First-principles data

* Sc2O3 (C2/m), -3.6% uniaxial strain along [001]: DFT-r2SCAN hole mass (harmonic mean over directions) 2.771 m_e, energy relative to the unstrained cell 11.12 meV/atom, uniaxial stress, positive in tension -7.428 GPa
* ordered Ga0.5Al0.5N (#156): LAK hole mass (harmonic mean over directions) 0.728 m_e